Calculated properties

formula, space group, method, mean atomic volume [Å³ per atom]
cubic Na4Zr3O8, "P4_132, No. 213", r2SCAN, 13